1. Cu (Fm-3m), Ta-N pair (Ta on Cu's site and interstitial N), 108-site supercell, 4.11 Å apart, sharing 1 host neighbour, N beside 6 Cu: DFT-r2SCAN change in relaxation volume upon pair formation 0.1 Å³, largest displacement among the host lattice atoms 0.18 angstrom, Bader charge on Ta 1.17 e, closest Ta-Cu contact 2.55 angstrom, off-center displacement of Ta 0.04 angstrom, Bader charge on N -1.21 e